DFT results

compound; symmetry; functional; result
SrInBi; Pnma; r2SCAN+rVV10; "strontium electric field gradient (Vzz) 3.98 ×10²¹ V/m²; asymmetry parameter η of the Sr EFG tensor 0.28; absolute value of the nuclear quadrupole coupling constant of strontium 29.3 MHz; highest pure quadrupole resonance frequency of strontium 4.86 MHz; indium electric field gradient (Vzz) 10.8 ×10²¹ V/m²; asymmetry parameter η of the In EFG tensor 0.75"
trigonal Cs4Cu6S5; P31m; r2SCAN+rVV10; "copper electric field gradient (Vzz) -9.40 ×10²¹ V/m²; asymmetry parameter η of the Cu EFG tensor 0.02; absolute value of the nuclear quadrupole coupling constant of copper 50.0 MHz; highest pure quadrupole resonance frequency of copper 25.0 MHz"
triclinic C10H13NO5; P-1; r2SCAN+rVV10; "nitrogen electric field gradient (Vzz) 2.72 ×10²¹ V/m²; asymmetry parameter η of the N EFG tensor 0.21; absolute value of the nuclear quadrupole coupling constant of nitrogen 1.34 MHz; highest pure quadrupole resonance frequency of nitrogen 1.08 MHz"
tetragonal FePaGe2O8; I-4m2; r2SCAN+U; "iron electric field gradient (Vzz) 4.84 ×10²¹ V/m²; asymmetry parameter η of the Fe EFG tensor 0.00"
tetragonal BaCu2Sb3; I4/mmm; r2SCAN+rVV10; "barium electric field gradient (Vzz) 1.70 ×10²¹ V/m²; asymmetry parameter η of the Ba EFG tensor 0.00; absolute value of the nuclear quadrupole coupling constant of barium 9.70 MHz; highest pure quadrupole resonance frequency of barium 4.85 MHz"
monoclinic RbKHfS3; C2/c; r2SCAN+rVV10; "rubidium electric field gradient (Vzz) -3.19 ×10²¹ V/m²; asymmetry parameter η of the Rb EFG tensor 0.26; absolute value of the nuclear quadrupole coupling constant of rubidium 10.3 MHz; highest pure quadrupole resonance frequency of rubidium 5.20 MHz; potassium electric field gradient (Vzz) 1.55 ×10²¹ V/m²; asymmetry parameter η of the K EFG tensor 0.70"
rhombohedral KAtO3; R3m; r²SCAN; "potassium electric field gradient (Vzz) 0.094 ×10²¹ V/m²; asymmetry parameter η of the K EFG tensor 0.00; absolute value of the nuclear quadrupole coupling constant of potassium 0.136 MHz; highest pure quadrupole resonance frequency of potassium 0.068 MHz; astatine electric field gradient (Vzz) -52.0 ×10²¹ V/m²; asymmetry parameter η of the At EFG tensor 0.00"
orthorhombic Na3B6O10Br; Pnma; r²SCAN; "bromine electric field gradient (Vzz) -6.93 ×10²¹ V/m²; asymmetry parameter η of the Br EFG tensor 0.28; absolute value of the nuclear quadrupole coupling constant of bromine 51.7 MHz; highest pure quadrupole resonance frequency of bromine 26.2 MHz"
Y7Rh6Sn23; P-3m1; r²SCAN; "rhodium electric field gradient (Vzz) 3.01 ×10²¹ V/m²; asymmetry parameter η of the Rh EFG tensor 0.31"
tetragonal Zr5S4; I4/m; r²SCAN; "sulfur electric field gradient (Vzz) 1.51 ×10²¹ V/m²; asymmetry parameter η of the S EFG tensor 0.18; absolute value of the nuclear quadrupole coupling constant of sulfur 2.53 MHz; highest pure quadrupole resonance frequency of sulfur 1.27 MHz"
orthorhombic Mg4Ga; Imma; r²SCAN; "gallium electric field gradient (Vzz) 2.01 ×10²¹ V/m²; asymmetry parameter η of the Ga EFG tensor 0.23; absolute value of the nuclear quadrupole coupling constant of gallium 8.29 MHz; highest pure quadrupole resonance frequency of gallium 4.18 MHz"
monoclinic Co3RhSe8; C2/m; r2SCAN+rVV10; "rhodium electric field gradient (Vzz) 0.91 ×10²¹ V/m²; asymmetry parameter η of the Rh EFG tensor 0.51"
trigonal Rb2Sn2BiP; P3m1; r2SCAN+rVV10; "bismuth electric field gradient (Vzz) -12.1 ×10²¹ V/m²; asymmetry parameter η of the Bi EFG tensor 0.00; absolute value of the nuclear quadrupole coupling constant of bismuth 124 MHz; highest pure quadrupole resonance frequency of bismuth 20.6 MHz; phosphorus electric field gradient (Vzz) -6.23 ×10²¹ V/m²; asymmetry parameter η of the P EFG tensor 0.00"
SbPO4; Pnma; r2SCAN+rVV10; "antimony electric field gradient (Vzz) -30.8 ×10²¹ V/m²; asymmetry parameter η of the Sb EFG tensor 0.06; absolute value of the nuclear quadrupole coupling constant of antimony 404 MHz; highest pure quadrupole resonance frequency of antimony 121 MHz; phosphorus electric field gradient (Vzz) -1.51 ×10²¹ V/m²; asymmetry parameter η of the P EFG tensor 0.78"
monoclinic Mg2InGe; P21/m; r²SCAN; "indium electric field gradient (Vzz) -9.44 ×10²¹ V/m²; asymmetry parameter η of the In EFG tensor 0.27; absolute value of the nuclear quadrupole coupling constant of indium 176 MHz; highest pure quadrupole resonance frequency of indium 29.2 MHz; germanium electric field gradient (Vzz) 3.07 ×10²¹ V/m²; asymmetry parameter η of the Ge EFG tensor 0.94"
tetragonal Zr4RhGa; I422; r²SCAN; "gallium electric field gradient (Vzz) 4.39 ×10²¹ V/m²; asymmetry parameter η of the Ga EFG tensor 0.00; absolute value of the nuclear quadrupole coupling constant of gallium 18.2 MHz; highest pure quadrupole resonance frequency of gallium 9.08 MHz"